HSE gives Sr$_{4}$Th$_{3}$UN$_{8}$ [R$\bar{3}$m, No. 166] a computed band gap of 0.00 eV.
r²SCAN gives Fe$_{2}$TiIn [P4/mmm, No. 123] a computed band gap of 0.00 eV.
r²SCAN predicts that orthorhombic ErCo3P2 [Pmmn, orthorhombic] has a net moment without 4f moments of 1.1 μB per formula unit, a magnetisation without 4f moments of 0.17 T and a spin polarisation at Fermi level percent without 4f moments of 13.
r²SCAN predicts that La$_{2}$YZrP$_{4}$ [P2/m, No. 10] has an elastic constant (C11) of 167 GPa, an elastic constant (C12) of 47.0 GPa, an elastic constant (C13) of 64.3 GPa, an elastic constant (C22) of 165 GPa, an elastic constant (C23) of 64.5 GPa and an elastic constant (C33) of 161 GPa.